* In3Ag2Co2Sb3 in P3m1, trigonal: SCAN electronic density of states near the Fermi level (within about 0.2 eV) 0.501 states/eV per atom
* Pd4Cu2InGa in I4/mmm, tetragonal: DFT (PBEsol) electronic density of states near the Fermi level (within about 0.2 eV) 0.207 states/eV per atom
* PuGaSn in P6/mmm, hexagonal: DFT (PBEsol) electronic density of states near the Fermi level (within about 0.2 eV) 1.914 states/eV per atom, spin polarization P close to the Fermi level 74.33 %, highest spin magnetic moment among all atomic sites 5.323 μB
* Rb3RhO4 in I4/mmm, tetragonal, fixed Cs3RhO4 cell: AM05 electronic density of states near the Fermi level (within about 0.2 eV) 0.725 states/eV per atom, spin polarization P close to the Fermi level 95.96 %, highest spin magnetic moment among all atomic sites 0.902 μB
* CoAg2 in I4/mmm, tetragonal: WC electronic density of states near the Fermi level (within about 0.2 eV) 1.031 states/eV per atom, average vF 3.020 10⁵ m/s, spin polarization P close to the Fermi level -75.29 %, highest spin magnetic moment among all atomic sites 1.833 μB
* BaPtN in P42/mmc: BEEF-vdW electronic density of states near the Fermi level (within about 0.2 eV) 0.328 states/eV per atom
* Zr3TaC2N2 in R-3m, +2% biaxial strain in the (0001) plane, other dimensions held: mTASK electronic density of states near the Fermi level (within about 0.2 eV) 0.275 states/eV per atom
* Fe2Pd2Ni3 in C2/m, +1.6% biaxial strain in the (001) plane: DFT-LDA electronic density of states near the Fermi level (within about 0.2 eV) 1.037 states/eV per atom, spin polarization P close to the Fermi level -66.85 %, highest spin magnetic moment among all atomic sites 2.756 μB
* Hf5Os4Co in P4/mmm, tetragonal, +1.5% equibiaxial strain in (001): HSEsol electronic density of states near the Fermi level (within about 0.2 eV) 0.202 states/eV per atom
* Nb5Ni2 in I4/mmm, tetragonal, P = 16 GPa: mBEEF electronic density of states near the Fermi level (within about 0.2 eV) 0.924 states/eV per atom
* PrNi5 in P6/mmm, hexagonal, +0.8% equibiaxial strain in (0001): DFT (PBEsol) (remark: doubtful: the cells may differ in a second way, such as a distortion that only some of them made, so their differences needn't come from the stated change) electronic density of states near the Fermi level (within about 0.2 eV) 2.143 states/eV per atom
* Cd4HgO5 in I4/m, tetragonal: AM05 electronic density of states near the Fermi level (within about 0.2 eV) 0.172 states/eV per atom
* La4GeSi3 in Pmm2, orthorhombic, +0.75% equibiaxial strain in (001): DFT (PBEsol) electronic density of states near the Fermi level (within about 0.2 eV) 0.917 states/eV per atom, strain energy 1.300 meV atom⁻¹, mean in-plane stress (negative in compression) 1.057 GPa
* Zr4RhMn in I422: DFT (PBEsol) electronic density of states near the Fermi level (within about 0.2 eV) 1.128 states/eV per atom
* NiAs-type scandium monotelluride, -2.4% strain along [11-20], no Poisson relaxation: HSE06 hybrid DFT electronic density of states near the Fermi level (within about 0.2 eV) 0.486 states/eV per atom
* WNi2Ga in P4/mmm, tetragonal: MS0 electronic density of states near the Fermi level (within about 0.2 eV) 0.810 states/eV per atom, average vF 4.059 10⁵ m/s